crystal; symmetry; method; bulk elastic modulus [GPa]
Th₃OsPt₂; Pnma, No. 62; r2SCAN; 119